Relaxed structures from a DFT study of SiH4 adsorbed on Ru/Si-terminated CsCl-type RuSi(110) precovered with 12.3 F per nm²

They can include metastable forms and reference structures, such as a clean host or a free molecule. Learned potentials proposed many of the starting structures, and made any amorphous part.

A slab (F12H4Ru32Si33), relaxed in rev-vdW-DF2 with the first 32 atoms held:
81
Lattice="10.1525 0 0 -3.3842 9.5719 0 0 0 25" pbc="T T F"
Ru 0.846 1.196 6
Si 3.384 1.196 6
Ru 5.922 1.196 6
Si 8.46 1.196 6
Si 0 3.59 6
Ru 2.538 3.59 6
Si 5.076 3.59 6
Ru 7.614 3.59 6
Ru -0.846 5.982 6
Si 1.692 5.982 6
Ru 4.23 5.982 6
Si 6.768 5.982 6
Si -1.692 8.375 6
Ru 0.846 8.375 6
Si 3.384 8.375 6
Ru 5.922 8.375 6
Si 0 0 8.072
Ru 2.538 0 8.072
Si 5.076 0 8.072
Ru 7.614 0 8.072
Ru -0.846 2.393 8.072
Si 1.692 2.393 8.072
Ru 4.23 2.393 8.072
Si 6.768 2.393 8.072
Si -1.692 4.786 8.072
Ru 0.846 4.786 8.072
Si 3.384 4.786 8.072
Ru 5.922 4.786 8.072
Ru -2.538 7.179 8.072
Si 0 7.179 8.072
Ru 2.538 7.179 8.072
Si 5.076 7.179 8.072
Ru 0.835 1.183 9.941
Ru 2.535 3.609 9.967
Ru -0.82 5.999 10.04
Ru 4.23 5.971 10.011
Ru 5.935 8.373 10.027
Ru 5.964 1.228 10.058
Si 5.087 3.567 10.124
Ru 7.67 3.652 10.106
Si 3.454 8.291 10.14
Ru 0.866 8.482 10.145
Si 3.313 1.236 10.161
Si 0.043 3.514 10.161
Si 1.687 6.045 10.203
Si 6.73 6.018 10.217
Si -1.65 8.386 10.238
Si 8.461 1.216 10.252
Ru 2.212 0.293 12.144
Ru -0.582 2.216 12.117
Ru 4.059 2.456 12.12
Ru 0.943 4.78 12.089
Ru 5.743 4.809 12.097
Ru 2.638 7.143 12.068
Ru 7.573 7.165 12.121
Ru 4.278 9.566 12.133
Si 5.219 0.117 12.174
Si -1.506 4.577 12.231
Si 6.734 9.34 12.816
Si 1.711 2.651 12.901
H 5.449 3.17 12.862
Si 3.416 4.811 12.858
Si 5.785 6.637 13.569
F 7.989 4.484 13.745
F 4.405 7.618 13.653
H -0.805 9.32 13.76
H 1.534 9.434 13.864
Si 3.736 0.966 13.957
F -0.901 6.918 13.974
Si 0.469 5.986 14.057
Si 7.585 1.177 14.221
F 1.57 7.193 14.312
F 8.893 2.148 14.443
F 1.641 2.555 14.538
F 3.396 4.956 14.487
F 6.675 9.306 14.455
F 6.387 2.183 14.608
F 6.053 6.433 15.124
H 3.763 1.128 15.431
F 7.559 0.17 15.46
F 0.338 5.3 15.484

A slab (F12H4Ru32Si33), relaxed in rev-vdW-DF2 with the first 32 atoms held:
81
Lattice="10.1525 0 0 -3.3842 9.5719 0 0 0 25" pbc="T T F"
Ru 0.846 1.196 6
Si 3.384 1.196 6
Ru 5.922 1.196 6
Si 8.46 1.196 6
Si 0 3.59 6
Ru 2.538 3.59 6
Si 5.076 3.59 6
Ru 7.614 3.59 6
Ru -0.846 5.982 6
Si 1.692 5.982 6
Ru 4.23 5.982 6
Si 6.768 5.982 6
Si -1.692 8.375 6
Ru 0.846 8.375 6
Si 3.384 8.375 6
Ru 5.922 8.375 6
Si 0 0 8.072
Ru 2.538 0 8.072
Si 5.076 0 8.072
Ru 7.614 0 8.072
Ru -0.846 2.393 8.072
Si 1.692 2.393 8.072
Ru 4.23 2.393 8.072
Si 6.768 2.393 8.072
Si -1.692 4.786 8.072
Ru 0.846 4.786 8.072
Si 3.384 4.786 8.072
Ru 5.922 4.786 8.072
Ru -2.538 7.179 8.072
Si 0 7.179 8.072
Ru 2.538 7.179 8.072
Si 5.076 7.179 8.072
Ru 0.88 1.22 9.992
Ru 5.881 1.202 10.024
Ru 7.605 3.618 9.993
Ru 4.218 5.932 10.045
Ru -0.828 5.996 9.985
Si 3.365 1.21 10.144
Si 8.407 1.261 10.126
Si -0.043 3.564 10.122
Ru 0.862 8.395 10.068
Ru 5.96 8.4 10.093
Si 5.114 3.542 10.193
Si 6.76 6.038 10.232
Si 1.664 6.065 10.232
Si -1.638 8.335 10.175
Si 3.49 8.31 10.226
Ru 2.485 3.623 10.293
Ru 7.585 0.136 12.001
Ru -0.833 2.361 12.004
Si 1.723 9.566 12.034
Ru 2.405 0.132 12.134
Ru 0.635 4.986 12.099
Ru -2.333 7.088 12.073
Ru 2.615 7.167 12.092
Ru 6.002 4.716 12.162
Ru 4.243 2.294 12.274
Si 1.594 2.405 12.305
Si 3.547 4.805 12.324
Si 6.78 9.412 12.301
Si 8.43 4.661 12.705
Si 6.109 2.925 13.64
H -0.774 8.956 13.648
F 7.409 1.847 13.672
F 4.488 7.315 13.717
H 3.787 2.59 13.839
F 6.135 9.488 13.828
F 1.267 2.845 13.871
F 3.11 4.818 13.927
Si 5.651 6.154 13.987
Si 3.477 0.815 14.203
Si 0.576 6.119 14.234
F 8.466 4.401 14.347
F 6.963 7.106 14.285
F 1.796 7.235 14.305
F -0.637 7.039 14.747
H 4.653 0.118 14.797
F 5.861 2.95 15.22
H 2.651 1.332 15.324
F 0.876 5.158 15.463
F 5.296 5.682 15.465

A slab (F12H4Ru32Si33), relaxed in rev-vdW-DF2 with the first 32 atoms held:
81
Lattice="10.1525 0 0 -3.3842 9.5719 0 0 0 25" pbc="T T F"
Ru 0.846 1.196 6
Si 3.384 1.196 6
Ru 5.922 1.196 6
Si 8.46 1.196 6
Si 0 3.59 6
Ru 2.538 3.59 6
Si 5.076 3.59 6
Ru 7.614 3.59 6
Ru -0.846 5.982 6
Si 1.692 5.982 6
Ru 4.23 5.982 6
Si 6.768 5.982 6
Si -1.692 8.375 6
Ru 0.846 8.375 6
Si 3.384 8.375 6
Ru 5.922 8.375 6
Si 0 0 8.072
Ru 2.538 0 8.072
Si 5.076 0 8.072
Ru 7.614 0 8.072
Ru -0.846 2.393 8.072
Si 1.692 2.393 8.072
Ru 4.23 2.393 8.072
Si 6.768 2.393 8.072
Si -1.692 4.786 8.072
Ru 0.846 4.786 8.072
Si 3.384 4.786 8.072
Ru 5.922 4.786 8.072
Ru -2.538 7.179 8.072
Si 0 7.179 8.072
Ru 2.538 7.179 8.072
Si 5.076 7.179 8.072
Ru 7.589 3.564 9.97
Ru -0.879 5.966 10.049
Ru 0.833 8.363 10.019
Ru 5.913 8.366 9.994
Ru 5.889 1.138 10.054
Ru 0.819 1.153 10.086
Ru 2.479 3.511 10.088
Si -0.022 3.623 10.113
Ru 4.191 5.901 10.078
Si -1.633 8.375 10.094
Si 3.415 1.194 10.168
Si 8.451 1.23 10.2
Si 5.15 3.602 10.217
Si 1.625 6.008 10.219
Si 6.74 6.014 10.214
Si 3.465 8.346 10.163
Ru -0.906 2.585 12.024
Ru 2.501 7.235 12.001
Ru 4.285 9.548 12.036
Ru 4.304 2.387 12.146
Ru 6.168 4.731 12.111
Ru 7.552 7.342 12.115
Ru 2.553 0.092 12.161
Si 1.753 2.354 12.17
Ru 0.911 4.841 12.155
Si 1.677 9.537 12.31
Si 3.658 4.823 12.429
Si 10.114 0.096 12.576
Si 6.827 2.428 12.672
Si -1.425 5.223 12.698
H -1.199 7.999 12.899
F 1.266 3.038 13.652
F 5.977 0.03 13.758
H 4.212 2.337 13.924
F 3.547 4.874 14.059
Si 6.393 6.996 14.133
F -0.116 0.518 14.164
Si 0.964 6.127 14.239
F 4.924 7.689 14.179
Si 3.253 1.013 14.308
F 7.023 2.378 14.284
F -1.523 4.853 14.3
F 2.279 7.12 14.313
F 6.017 5.408 14.37
F -0.145 7.166 14.752
H 4.183 0.228 15.155
H 2.247 1.653 15.188
F 1.157 5.115 15.45
F 7.082 7.411 15.503

A slab (F12H4Ru32Si33), relaxed in rev-vdW-DF2 with the first 32 atoms held:
81
Lattice="10.1525 0 0 -3.3842 9.5719 0 0 0 25" pbc="T T F"
Ru 0.846 1.196 6
Si 3.384 1.196 6
Ru 5.922 1.196 6
Si 8.46 1.196 6
Si 0 3.59 6
Ru 2.538 3.59 6
Si 5.076 3.59 6
Ru 7.614 3.59 6
Ru -0.846 5.982 6
Si 1.692 5.982 6
Ru 4.23 5.982 6
Si 6.768 5.982 6
Si -1.692 8.375 6
Ru 0.846 8.375 6
Si 3.384 8.375 6
Ru 5.922 8.375 6
Si 0 0 8.072
Ru 2.538 0 8.072
Si 5.076 0 8.072
Ru 7.614 0 8.072
Ru -0.846 2.393 8.072
Si 1.692 2.393 8.072
Ru 4.23 2.393 8.072
Si 6.768 2.393 8.072
Si -1.692 4.786 8.072
Ru 0.846 4.786 8.072
Si 3.384 4.786 8.072
Ru 5.922 4.786 8.072
Ru -2.538 7.179 8.072
Si 0 7.179 8.072
Ru 2.538 7.179 8.072
Si 5.076 7.179 8.072
Ru 0.861 1.224 9.997
Ru 5.881 1.221 10.017
Ru 7.62 3.641 10.02
Ru 4.236 5.936 10.019
Ru -0.853 6 10.013
Si 8.424 1.278 10.113
Ru 0.86 8.415 10.105
Ru 5.998 8.396 10.121
Si 3.378 1.205 10.177
Si 5.126 3.543 10.223
Si 0.038 3.59 10.16
Ru 2.596 3.562 10.193
Si 1.672 6.063 10.182
Si 6.744 6.053 10.208
Si 3.504 8.336 10.151
Si -1.63 8.354 10.299
Ru 7.551 0.138 11.936
Ru 9.304 2.366 12.004
Ru 0.804 4.897 12.009
Ru 2.713 7.179 11.974
Si 8.428 4.741 12.085
Ru 2.376 0.234 12.207
Ru 5.959 4.783 12.179
Ru -2.342 7.098 12.224
Si 1.654 9.543 12.209
Ru 4.286 2.314 12.346
Si 1.577 2.504 12.315
Si 3.507 4.79 12.289
Si 6.735 9.476 12.306
F 1.739 8.511 13.579
F 7.574 2.048 13.657
Si 6.185 3.006 13.652
F 4.309 7.308 13.741
H -0.767 9.148 13.75
F 6.077 9.506 13.831
H 3.83 2.693 13.914
F 1.155 3.002 13.866
F 3.004 4.903 13.876
Si 5.466 6.141 14.032
F 0.591 6.163 13.993
Si -0.993 6.567 14.178
Si 3.297 1.063 14.355
F 6.704 7.159 14.441
F -1.532 5.236 14.927
H 4.393 0.466 15.148
F 5.982 3.008 15.24
H 2.31 1.618 15.307
F -0.915 7.639 15.366
F 5.064 5.629 15.484

A slab (F12H4Ru32Si33), relaxed in rev-vdW-DF2 with the first 32 atoms held:
81
Lattice="10.1525 0 0 -3.3842 9.5719 0 0 0 25" pbc="T T F"
Ru 0.846 1.196 6
Si 3.384 1.196 6
Ru 5.922 1.196 6
Si 8.46 1.196 6
Si 0 3.59 6
Ru 2.538 3.59 6
Si 5.076 3.59 6
Ru 7.614 3.59 6
Ru -0.846 5.982 6
Si 1.692 5.982 6
Ru 4.23 5.982 6
Si 6.768 5.982 6
Si -1.692 8.375 6
Ru 0.846 8.375 6
Si 3.384 8.375 6
Ru 5.922 8.375 6
Si 0 0 8.072
Ru 2.538 0 8.072
Si 5.076 0 8.072
Ru 7.614 0 8.072
Ru -0.846 2.393 8.072
Si 1.692 2.393 8.072
Ru 4.23 2.393 8.072
Si 6.768 2.393 8.072
Si -1.692 4.786 8.072
Ru 0.846 4.786 8.072
Si 3.384 4.786 8.072
Ru 5.922 4.786 8.072
Ru -2.538 7.179 8.072
Si 0 7.179 8.072
Ru 2.538 7.179 8.072
Si 5.076 7.179 8.072
Ru 0.855 1.238 10.028
Ru 5.9 1.219 9.956
Ru 7.617 3.681 10.018
Ru -0.837 6.005 10.037
Ru 4.28 5.987 10.011
Ru 2.631 3.591 10.092
Si 3.472 8.339 10.143
Ru 0.844 8.41 10.098
Si 3.405 1.237 10.188
Si 8.403 1.267 10.16
Si 0.046 3.575 10.168
Si 5.137 3.58 10.175
Si 1.692 6.01 10.157
Ru 6.003 8.445 10.156
Si 6.734 6.071 10.267
Si -1.616 8.38 10.358
Ru 7.36 0.16 11.97
Ru 0.915 4.795 12.038
Ru 2.71 7.083 11.959
Ru 9.07 2.469 12.084
Si -1.651 4.817 12.06
Ru 2.41 0.365 12.245
Ru 5.91 4.858 12.163
Ru 4.634 2.257 12.274
Ru -2.336 7.122 12.279
Si 1.543 9.324 12.298
Si 6.731 9.516 12.269
Si 3.506 4.546 12.459
Si 1.253 2.426 12.589
Si 6.859 2.36 13.273
F 1.615 8.391 13.696
F 9.476 0.023 13.786
F 4.209 7.382 13.815
H -0.843 9.427 13.848
H 4.578 2.648 13.896
F 2.951 4.587 14.028
F 0.589 6.011 13.995
Si 5.399 6.258 13.997
F 0.577 2.564 14.113
F 6.805 3.748 14.194
Si -0.94 6.6 14.216
Si 3.458 1.314 14.296
F 6.647 7.25 14.418
F 7.022 1.334 14.534
F -1.551 5.415 15.106
H 4.376 0.556 15.176
H 2.603 2.161 15.157
F -0.726 7.767 15.289
F 5.074 5.596 15.406

A slab (F12H4Ru32Si33), relaxed in rev-vdW-DF2 with the first 32 atoms held:
81
Lattice="10.1525 0 0 -3.3842 9.5719 0 0 0 25" pbc="T T F"
Ru 0.846 1.196 6
Si 3.384 1.196 6
Ru 5.922 1.196 6
Si 8.46 1.196 6
Si 0 3.59 6
Ru 2.538 3.59 6
Si 5.076 3.59 6
Ru 7.614 3.59 6
Ru -0.846 5.982 6
Si 1.692 5.982 6
Ru 4.23 5.982 6
Si 6.768 5.982 6
Si -1.692 8.375 6
Ru 0.846 8.375 6
Si 3.384 8.375 6
Ru 5.922 8.375 6
Si 0 0 8.072
Ru 2.538 0 8.072
Si 5.076 0 8.072
Ru 7.614 0 8.072
Ru -0.846 2.393 8.072
Si 1.692 2.393 8.072
Ru 4.23 2.393 8.072
Si 6.768 2.393 8.072
Si -1.692 4.786 8.072
Ru 0.846 4.786 8.072
Si 3.384 4.786 8.072
Ru 5.922 4.786 8.072
Ru -2.538 7.179 8.072
Si 0 7.179 8.072
Ru 2.538 7.179 8.072
Si 5.076 7.179 8.072
Ru 0.869 1.184 9.913
Ru 5.944 1.181 10.02
Ru 2.566 3.618 10.01
Ru 4.186 6.002 10.033
Ru 0.789 8.368 10.05
Ru 5.923 8.375 10.003
Si 5.096 3.533 10.089
Ru -0.911 5.897 10.068
Si 3.388 8.352 10.117
Si 8.501 1.119 10.21
Si 3.366 1.203 10.187
Si 0.072 3.525 10.205
Si 1.61 6.002 10.247
Si 6.675 6.058 10.236
Si -1.676 8.374 10.18
Ru 7.729 3.426 10.431
Ru 4.243 2.439 12.034
Ru 5.799 4.781 12.035
Ru 2.24 0.217 12.054
Ru -0.389 2.053 12.104
Ru 0.973 4.622 12.14
Si 3.387 4.916 12.118
Ru 2.375 7.271 12.134
Ru 7.561 7.254 12.113
Ru 4.211 9.426 12.059
Si -1.69 4.933 12.207
Si 7.407 2.147 12.636
Si 1.333 9.452 12.791
Si 1.936 2.494 12.858
Si 6.653 9.342 12.867
F 6.029 2.784 13.443
Si 5.742 6.617 13.518
F 4.334 7.523 13.715
F 8.385 4.653 13.812
F 5.954 0.27 13.887
Si 0.888 6.724 13.939
F -0.715 7.072 13.893
F 0.169 9.414 14.012
F 8.23 2.175 14.079
F 0.771 5.119 14.364
F 2.05 2.541 14.477
F 6.526 9.39 14.491
H 3.491 5.057 14.971
F 6.081 6.35 15.057
F 1.41 7.309 15.331
H 4.61 3.29 16.169
Si 3.7 4.46 16.335
H 2.382 4.039 16.874
H 4.327 5.49 17.203

A slab (F12H4Ru32Si33), relaxed in rev-vdW-DF2 with the first 32 atoms held:
81
Lattice="10.1525 0 0 -3.3842 9.5719 0 0 0 27.5" pbc="T T F"
Ru 0.846 1.196 6
Si 3.384 1.196 6
Ru 5.922 1.196 6
Si 8.46 1.196 6
Si 0 3.59 6
Ru 2.538 3.59 6
Si 5.076 3.59 6
Ru 7.614 3.59 6
Ru -0.846 5.982 6
Si 1.692 5.982 6
Ru 4.23 5.982 6
Si 6.768 5.982 6
Si -1.692 8.375 6
Ru 0.846 8.375 6
Si 3.384 8.375 6
Ru 5.922 8.375 6
Si 0 0 8.072
Ru 2.538 0 8.072
Si 5.076 0 8.072
Ru 7.614 0 8.072
Ru -0.846 2.393 8.072
Si 1.692 2.393 8.072
Ru 4.23 2.393 8.072
Si 6.768 2.393 8.072
Si -1.692 4.786 8.072
Ru 0.846 4.786 8.072
Si 3.384 4.786 8.072
Ru 5.922 4.786 8.072
Ru -2.538 7.179 8.072
Si 0 7.179 8.072
Ru 2.538 7.179 8.072
Si 5.076 7.179 8.072
Ru 0.829 1.192 9.97
Ru 2.545 3.602 9.975
Ru -0.846 5.965 10.041
Ru 4.224 5.973 10.009
Ru 5.928 8.396 10.033
Ru 5.944 1.195 10.052
Si 5.087 3.561 10.125
Ru 7.66 3.633 10.106
Si 3.436 8.307 10.099
Ru 0.852 8.409 10.077
Si 3.331 1.28 10.191
Si 0.051 3.541 10.16
Si 1.677 6.04 10.235
Si -1.641 8.399 10.168
Si 8.433 1.224 10.291
Si 6.718 6.055 10.267
Si 4.954 0.13 12.083
Ru 2.39 0.169 12.069
Ru -0.572 2.254 12.123
Ru 4.219 2.522 12.088
Ru 0.977 4.753 12.113
Ru 5.75 4.827 12.068
Ru 2.641 7.239 12.051
Ru -2.509 7.283 12.102
Ru 4.136 9.549 12.13
Si -1.485 4.644 12.23
Si 6.695 9.437 12.687
Si 3.397 4.915 12.776
Si 1.85 2.534 12.863
Si 5.823 6.698 13.508
F 4.464 7.713 13.654
F 6.119 2.643 13.826
F 8.084 4.667 13.772
F -0.828 7.154 13.819
Si 7.247 1.441 13.946
Si 0.498 6.144 13.991
F 1.609 7.334 14.273
F 6.631 9.423 14.33
F 8.594 2.256 14.387
F 3.458 5.017 14.411
F 1.868 2.423 14.484
F 6.114 6.483 15.058
F 6.804 0.686 15.278
F 0.275 5.512 15.431
H 0.466 8.782 16.844
Si 0.757 8.589 18.297
H 1.214 7.191 18.522
H 1.823 9.542 18.711
H -0.482 8.847 19.081

A slab (F12H4Ru32Si33), relaxed in rev-vdW-DF2 with the first 32 atoms held:
81
Lattice="10.1525 0 0 -3.3842 9.5719 0 0 0 27.5" pbc="T T F"
Ru 0.846 1.196 6
Si 3.384 1.196 6
Ru 5.922 1.196 6
Si 8.46 1.196 6
Si 0 3.59 6
Ru 2.538 3.59 6
Si 5.076 3.59 6
Ru 7.614 3.59 6
Ru -0.846 5.982 6
Si 1.692 5.982 6
Ru 4.23 5.982 6
Si 6.768 5.982 6
Si -1.692 8.375 6
Ru 0.846 8.375 6
Si 3.384 8.375 6
Ru 5.922 8.375 6
Si 0 0 8.072
Ru 2.538 0 8.072
Si 5.076 0 8.072
Ru 7.614 0 8.072
Ru -0.846 2.393 8.072
Si 1.692 2.393 8.072
Ru 4.23 2.393 8.072
Si 6.768 2.393 8.072
Si -1.692 4.786 8.072
Ru 0.846 4.786 8.072
Si 3.384 4.786 8.072
Ru 5.922 4.786 8.072
Ru -2.538 7.179 8.072
Si 0 7.179 8.072
Ru 2.538 7.179 8.072
Si 5.076 7.179 8.072
Ru 0.834 1.206 9.964
Ru 5.911 1.212 9.977
Ru 2.549 3.617 9.986
Ru 7.613 3.614 10.008
Ru -0.827 5.988 10.019
Ru 4.254 5.996 10.019
Ru 0.88 8.407 10.117
Ru 5.964 8.407 10.111
Si 8.443 1.237 10.155
Si 3.366 1.264 10.154
Si 0.017 3.581 10.152
Si 5.102 3.617 10.195
Si 1.703 6.051 10.247
Si -1.622 8.38 10.171
Si 3.456 8.365 10.194
Si 6.783 6.037 10.279
Ru 2.336 0.216 12.024
Ru 7.419 0.193 12.044
Ru -0.812 2.385 12.061
Ru 4.251 2.399 12.072
Ru 6.04 4.747 12.145
Ru 0.961 4.757 12.115
Ru 2.753 7.13 12.099
Ru -2.419 7.18 12.178
Si 1.547 9.479 12.322
Si 6.647 9.42 12.428
Si 6.804 2.491 12.618
Si 3.466 4.708 12.643
Si -1.475 4.757 12.618
Si 1.699 2.514 12.734
F -0.521 7.185 13.94
F 4.718 7.436 13.878
F 1.03 9.495 13.888
F 9.572 0.153 13.995
Si 6.264 6.893 14.016
Si 0.715 6.082 14.087
F 6.721 2.377 14.243
F 1.732 2.312 14.346
F 8.509 4.636 14.251
F 3.49 4.669 14.276
F 1.993 7.118 14.292
F 5.948 5.303 14.356
F 6.779 7.415 15.424
F 0.581 5.497 15.554
H 3.01 3.548 16.936
Si 2.867 4.025 18.341
H 2.587 5.488 18.343
H 1.747 3.301 19.001
H 4.133 3.763 19.081

A slab (F12Ru32Si32), relaxed in rev-vdW-DF2 with the first 32 atoms held:
76
Lattice="10.1525 0 0 -3.3842 9.5719 0 0 0 25" pbc="T T F"
Ru 0.846 1.196 6
Si 3.384 1.196 6
Ru 5.922 1.196 6
Si 8.46 1.196 6
Si 0 3.59 6
Ru 2.538 3.59 6
Si 5.076 3.59 6
Ru 7.614 3.59 6
Ru -0.846 5.982 6
Si 1.692 5.982 6
Ru 4.23 5.982 6
Si 6.768 5.982 6
Si -1.692 8.375 6
Ru 0.846 8.375 6
Si 3.384 8.375 6
Ru 5.922 8.375 6
Si 0 0 8.072
Ru 2.538 0 8.072
Si 5.076 0 8.072
Ru 7.614 0 8.072
Ru -0.846 2.393 8.072
Si 1.692 2.393 8.072
Ru 4.23 2.393 8.072
Si 6.768 2.393 8.072
Si -1.692 4.786 8.072
Ru 0.846 4.786 8.072
Si 3.384 4.786 8.072
Ru 5.922 4.786 8.072
Ru -2.538 7.179 8.072
Si 0 7.179 8.072
Ru 2.538 7.179 8.072
Si 5.076 7.179 8.072
Ru 0.869 1.184 9.914
Ru 5.945 1.181 10.02
Ru 2.567 3.617 10.01
Ru 4.189 6.001 10.03
Ru 5.924 8.374 10.003
Si 5.098 3.532 10.087
Ru -0.915 5.898 10.071
Ru 0.787 8.371 10.051
Si 3.391 8.353 10.114
Si 8.503 1.117 10.211
Si 3.363 1.2 10.187
Si 0.072 3.524 10.207
Si 1.606 6.002 10.242
Si 6.674 6.056 10.24
Si -1.678 8.371 10.188
Ru 7.733 3.425 10.436
Ru 4.247 2.434 12.029
Ru 5.797 4.772 12.037
Ru 2.234 0.223 12.059
Ru -0.379 2.049 12.109
Ru 0.977 4.622 12.138
Si 3.385 4.911 12.094
Ru 7.55 7.249 12.123
Ru 2.378 7.269 12.123
Ru 4.217 9.422 12.059
Si -1.693 4.937 12.21
Si 7.413 2.144 12.632
Si 1.331 9.443 12.779
Si 1.943 2.5 12.87
Si 6.654 9.339 12.883
F 6.03 2.773 13.436
Si 5.728 6.604 13.529
F 4.318 7.513 13.706
F 8.409 4.651 13.814
F 5.956 0.265 13.87
Si 0.905 6.727 13.943
F -0.699 7.062 13.902
F 0.169 9.408 14.002
F 8.232 2.176 14.075
F 0.82 5.125 14.375
F 2.11 2.591 14.478
F 6.52 9.385 14.504
F 6 6.294 15.07
F 1.442 7.333 15.317
